First-principles data

We ran DFT-r2SCAN on tetragonal GeGa₂Se₂Te₂ in I-4m2 and found that its formation energy is -0.14 eV/atom.